Computed values

Within r²SCAN, monoclinic Cu₃Ga₂(SeO₃)₆ (P2₁/c) is found to have a hole eff. mass (b direction) of 20 m_0.
monoclinic K₃Cr₂VSe₆ (C2/m) was studied in r²SCAN, where its E above hull equals 13 meV per atom, its E_coh equals 3.59 eV atom⁻¹ and its density equals 4.36 g/cm³.
monoclinic BaTa₂O₆ (C2/m) was studied in r²SCAN, where its absolute value of the nuclear quadrupole coupling constant of tantalum equals 1053 MHz and its highest nuclear quadrupole resonance frequency of tantalum equals 205 MHz.
tetragonal MnPt₉Sn₂ (P4/mmm) was studied in r²SCAN, where its number of 5p electrons per tin atom in filled states equals 2.5 and its mean energy of the filled tin 5p states measured from the Fermi level equals -5.25 eV.
Within r²SCAN+U, monoclinic Fe(PO₄)F (C2/c) is found to have an elastic tensor component C44 of 21.8 GPa, an elastic tensor component C55 of 68.2 GPa, an elastic tensor component C66 of 35.6 GPa, an elastic tensor component C15 of -14.3 GPa, an elastic tensor component C25 of 10.0 GPa and an elastic tensor component C35 of 22.9 GPa.
triclinic SrTa₄S₈ (P1̄) was studied in r²SCAN+rVV10, where its nearest-neighbour bond length d(Ta–S) equals 2.45 Å and its nearest-neighbour bond length d(Sr–S) equals 2.82 Å.
monoclinic Bi₂MnSe₄ (C2/m) was studied in r²SCAN+rVV10, where its absolute value of the nuclear quadrupole coupling constant of manganese equals 12.0 MHz and its highest nuclear quadrupole resonance frequency of manganese equals 3.32 MHz.
orthorhombic RuAu₅Zn₆ (Cmmm) was studied in r²SCAN, where its ruthenium 4d density of states at the Fermi energy per eV per ruthenium atom equals 1.18, its gold 5d density of states at the Fermi energy per eV per gold atom equals 0.087 and its zinc 3d density of states at the Fermi energy per eV per zinc atom equals 0.007.
monoclinic CsKZnCl₄ (P2₁/m) was studied in HSE06, where its theoretical smallest valence-to-conduction band separation at the same k-point equals 6.07 eV and its theoretical band-gap energy (incl. SOC) equals 6.07 eV.
Within r²SCAN, tetragonal CaHfTiIr₂ (I4̄m2) is found to have a formation energy of -0.79 eV atom⁻¹.
monoclinic Ca₃Cu₃Zn (C2/m) was studied in r²SCAN, where its nearest-neighbour Cu–Cu distance equals 2.43 Å, its nearest-neighbour bond length d(Cu–Zn) equals 2.50 Å and its nearest-neighbour bond length d(Ca–Cu) equals 2.98 Å.
monoclinic Ca₂BiSbO₆ (P2₁/m) was studied in r²SCAN, where its me* (DOS) equals 0.63 m_0, its effective DOS Nc (T = 300 K) equals 1.3e+19 per cm³, its gap to the next-higher conduction band equals 1.03 eV, its hole effective mass equals 0.98 m_0, its mh* (DOS) equals 1.2 m_0 and its valence-band effective DOS at 300 K equals 3.4e+19 per cm³.